According to DFT (PBEsol), a (001) film of RbNaCdO2 (about 7 Å thick (on the ordered crystal's own axes), with K for the outermost Rb) has an ionization potential of 3.93 eV.
At the r2SCAN meta-GGA level, a Sn_Ti center (next to 5 C and 1 N) in C1 N1 Nb1 Ti1 [C2/m] (sublattice concentration 1/12) shows a D(E) averaged from about 0.4 eV below to about 0.4 eV above EF of 0.347 states/eV per atom.
According to DFT (PBEsol), Au1 Ba2 [Fd-3m] (remark: without LO-TO splitting) has a maximum zone-center phonon frequency (no LO-TO splitting) of 95 cm⁻¹.
According to DFT (PBEsol), a neutral V_Na center in Bi2 La1 Li2 Na1 [C2/m] (24-atom supercell, referenced to the pure elements) has a defect formation energy of 1.02 eV.